r²SCAN+rVV10 gives the band of the symmetric Si-O stretch of OH bonded to Si (mixed with the Si-O stretch of OH bonded to Si; motion of the slab's own bonds; one mode per cell) on OH-terminated amorphous SiO2 (4.1 OH nm⁻²) (slab model with a cell area of 1.5 nm²) (remark: not checked against measurements; one small patch, and a learned potential made the glass) an IIR per cell (E ⊥ surface) of 31 km/mol. r²SCAN+rVV10 predicts that the band of the antisymmetric N-H stretch of weakly hydrogen-bonded NH2 bonded to Si (4 modes per cell) at the reacting site before the step N-H* + Hf(MeCp)2Me(OMe) → N-Hf(MeCp)2(OMe)* + CH4 on β-Si3N4(0001) with surface densities of 6.0 nm⁻² for NH2 and 6.0 nm⁻² for NH (slab model with a cell area of 1.5 nm²) (remark: not checked against measurements) has an IIR per cell (E ⊥ surface) of 15 km/mol. r²SCAN+rVV10 predicts that the band of the Al-O stretch of OH bonded to two Al (mixed with the motion of the slab's own bonds; one mode per cell) at the reacting site before the step O-HfCl3* + H2O → O-HfCl2(OH)* + HCl (earlier: HfCl4 binds at O-H and loses Cl as HCl) on OH-terminated α-Al2O3(0001) with 15.3 bridging OH nm⁻² (slab model with a cell area of 1.4 nm²) (remark: not checked against measurements; less sure, as it couples to atoms that were held) has an IIR per cell (E ⊥ surface) of 6.5 km/mol. rev-vdW-DF2 gives the band of the antisymmetric deformation of SnH3 bonded to Si (2 modes per cell) at the reacting site after the step SnH4(g) → SnH3* + H* (at an adatom and the nearest rest atom (bare Si and bare Si)) on clean Si(111)-2×2 with adatoms (slab model with a cell area of 1.5 nm²) (remark: not checked against measurements; the product may have lower forms) an IIR per cell (E ⊥ surface) of 0.1 km/mol. DFT-PBEsol gives the band of the bend of OH bonded to two Hf (mixed with the skeletal bend at OH bonded to two Hf; antisymmetric Hf-O stretch of OH bonded to two Hf; the 5th highest in wavenumber of 5 such; one mode per cell) at the reacting site after the step O-H* + HfCl4 → O-HfCl3* + HCl on hydroxylated monoclinic HfO2(001) (bridging OH density 7.6 nm⁻²) (slab model with a cell area of 1.1 nm²) (remark: not checked against measurements; the product may have lower forms; less sure, as it couples to atoms that were held) an IIR per cell (E ⊥ surface) of 2.9 km/mol. r²SCAN+rVV10 gives the band of the Si-H stretch of SiH bonded to three C (the lower in wavenumber of 2 such; 2 modes per cell) at the reacting site after the step Si-H* + HfCl4 → Si-HfCl3* + HCl on 4H-SiC(0001) with one Si–H bond at every outermost Si atom (slab model with a cell area of 1.0 nm²) (remark: not checked against measurements; the product may have lower forms) an IIR per cell (E ⊥ surface) of 110 km/mol. DFT-PBEsol predicts that the band of the antisymmetric deformation of SiH3 bonded to Ge (4 modes per cell) at the reacting site after the step Si2H6(g) → SiH3* + SiH3* (at the two atoms of one dimer (bare Ge and bare Ge)) on otherwise H-covered Ge(001)-2×1 (2.6 nm² cell) (remark: not checked against measurements; the product may have lower forms) has an IIR per cell (E ⊥ surface) of 6.6 km/mol.